CdHg₄Se₅ [Imm2, No. 44] by Stillinger-Weber (force field) -> lowest optical phonon at the zone centre (negative if imaginary) 41.01 cm⁻¹
Ge₅Si₃ [P3m1, No. 156], +1% equibiaxial strain in (0001) by Tersoff (force field) -> lowest optical phonon at the zone centre (negative if imaginary) 77.97 cm⁻¹
fluorite-type SrCl2 [Fm-3m] by r2SCAN+D3(BJ)-ATM -> lowest optical phonon at the zone centre (negative if imaginary) 143.9 cm⁻¹, mean electronic relative permittivity 2.788; vs observed: electronic permittivity = 2.72 (fluorite)
SrLi₄CTe [R3m, No. 160], under 3 GPa pressure by DFT-PBE -> lowest optical phonon at the zone centre (negative if imaginary) 72.63 cm⁻¹
Li₂ZnCdP₂ [P-4m2, No. 115], ε_[100] = -2%, uniaxial by CHGNet 0.3.0 (machine-learned potential) -> lowest optical phonon at the zone centre (negative if imaginary) 52.89 cm⁻¹
InI, sheet, +0.5% uniaxial strain in its plane, at right angles to a shortest lattice vector by DFT-PBE -> lowest optical phonon at the zone centre (negative if imaginary) 25.76 cm⁻¹
InN [F-43m, No. 216], ε_[111] = +2%, uniaxial by SCAN -> lowest optical phonon at the zone centre (negative if imaginary) 452.2 cm⁻¹
Ag₄InBi [R3, No. 146] by PET-OMat-S (machine-learned potential) -> lowest optical phonon at the zone centre (negative if imaginary) 12.21 cm⁻¹
ZnO [F-43m], +3% biaxial strain in the (111) plane, other dimensions held by DFT-PBEsol -> lowest optical phonon at the zone centre (negative if imaginary) 335.5 cm⁻¹
Sc₂H₃P₃O₉ [P6₃/m, No. 176], +2.4% equibiaxial strain in (0001) by DFT-PBE -> lowest optical phonon at the zone centre (negative if imaginary) 78.65 cm⁻¹
ThBi₂ [P4/nmm, No. 129], under 1 GPa pressure by PET-OMat-S (machine-learned potential) -> lowest optical phonon at the zone centre (negative if imaginary) 38.95 cm⁻¹
Sc2GaN3 [P-3m1] by PET-MAD-S 1.6 (machine-learned potential) -> lowest optical phonon at the zone centre (negative if imaginary) 117.1 cm⁻¹
Lu₄As₃P [Pm-3m, No. 221] by DFT-PBEsol -> lowest optical phonon at the zone centre (negative if imaginary) 76.13 cm⁻¹
LiPOS [P3m1, No. 156] by PET-OMat-S (machine-learned potential) -> lowest optical phonon at the zone centre (negative if imaginary) -276.6 cm⁻¹
Au2AlSn [P-6m2], -0.75% uniaxial strain along [0001] by PET-OMat-S (machine-learned potential) -> lowest optical phonon at the zone centre (negative if imaginary) 38.02 cm⁻¹
CoMg₅O₆ [P3m1, No. 156] by CHGNet 0.3.0 (machine-learned potential) -> lowest optical phonon at the zone centre (negative if imaginary) 64.04 cm⁻¹
Mg₃Sb₂ [P-3m1, No. 164], -2.25% equibiaxial strain in (0001) by DFT-PBEsol -> lowest optical phonon at the zone centre (negative if imaginary) 79.78 cm⁻¹
B2 CoAl [Pm-3m, No. 221], ε_[001] = +0.75%, uniaxial by MEAM (force field) -> lowest optical phonon at the zone centre (negative if imaginary) 296.2 cm⁻¹
Nb4BPSe2 [P-3m1] by SevenNet-l3i5 (machine-learned potential) (remark: doubtful: it relaxed to a cell whose proportions differ from the given one's by over 8%) -> lowest optical phonon at the zone centre (negative if imaginary) 51.93 cm⁻¹
SrMgSe₂ [R-3m, No. 166], +0.75% equibiaxial strain in (0001) by PET-OMat-S+D3(BJ) (machine-learned potential) -> lowest optical phonon at the zone centre (negative if imaginary) 117.8 cm⁻¹
In₄BAsSb₄ [R-3m, No. 166] by PET-OMAD-S (machine-learned potential) -> lowest optical phonon at the zone centre (negative if imaginary) -51.75 cm⁻¹
RuFe₃Sn₄ [R3, No. 146] by PET-OMat-S (machine-learned potential) -> lowest optical phonon at the zone centre (negative if imaginary) 68.05 cm⁻¹
PbSiC₂ [R3m, No. 160] by BLYP -> lowest optical phonon at the zone centre (negative if imaginary) 138.8 cm⁻¹
YScAlN₃ [I4mm, No. 107] by SevenNet-0+D3(BJ) (machine-learned potential) -> lowest optical phonon at the zone centre (negative if imaginary) -225.3 cm⁻¹
PbSb₂P₂I₂ [R3m, No. 160] by PET-MAD-S 1.6 (machine-learned potential) -> lowest optical phonon at the zone centre (negative if imaginary) -45.33 cm⁻¹
TiB₁₂C₂ [R-3m, No. 166] by PET-OMAD-S (machine-learned potential) -> lowest optical phonon at the zone centre (negative if imaginary) -161.6 cm⁻¹
TiRuCN [R3m] by PET-OMAD-S (machine-learned potential) -> lowest optical phonon at the zone centre (negative if imaginary) 165.3 cm⁻¹
Ge-II by rev-vdW-DF2 -> lowest optical phonon at the zone centre (negative if imaginary) 66.33 cm⁻¹
thortveitite-type In₂Ge₂O₇, ε_[010] = +1%, uniaxial by DFT-PBEsol -> lowest optical phonon at the zone centre (negative if imaginary) -57.03 cm⁻¹, mean electronic relative permittivity 3.943, long-wavelength refractive index (mean over directions) 1.986
LaIrGe₃ [I4mm, No. 107], under 2 GPa pressure by DFT-r2SCAN -> lowest optical phonon at the zone centre (negative if imaginary) 95.89 cm⁻¹
InGaPAs [Pmm2, No. 25], +1% equibiaxial strain in (100) by DFT-PBE -> lowest optical phonon at the zone centre (negative if imaginary) 66.12 cm⁻¹
Al₃Ga₄As₇ [R3m, No. 160] by GFN1-xTB (tight binding) -> lowest optical phonon at the zone centre (negative if imaginary) 28.49 cm⁻¹